Calculated properties

## yttrium-doped Hf0.5Zr0.5O2 in the polar Pca2_1 phase, Y on 6.25% of cation sites with compensating V_O on 1.56% of O sites, (111) film at -3% biaxial strain, one quasi-random Hf15Zr15Y2O63 cell, single domain, axis 1 the long one and 3 along the polarization as counted from fluorite
r2SCAN+rVV10 results
clamped-ion e33: 0.61 C m⁻²
piezoelectric tensor component e33, internal-displacement contribution: -2.95 C m⁻²
clamped-ion C33: 469 GPa

## amorphous In-Ga-Zn-O (In:Ga:Zn = 5:1:6), O atom (bonded to 2 In, 1 Ga and 1 Zn at 1.82 to 2.45 Å), defect-free, quenched sample 4
HSE06 on r2SCAN geometries results
remark: such values missed their lab check; a learned potential made the glass
¹⁷O C_Q: 4.25 MHz

## clean TiN(100), C atom (bonded to H and 2 C; one of 5 alike) of intact adsorbed aniline, coverage 0.86 per nm²
PBEsol ΔSCF on r2SCAN+rVV10 geometries results
remark: not checked against measurements
C 1s BE shift from C coordinated to H and 2 C in gaseous aniline (bonds to heavy atoms 1.39 and 1.40 Å), aligned to the vacuum level by adding the WF of the adsorbate-free surface: -1.88 eV

## gas-phase dissociation SnH(vinyl)⁻ → SnH⁻ + C2H3
ωB97M-V//ωB97X-D3(BJ) results
remark: not checked against measurements
0 K dissociation energy: 2.70 eV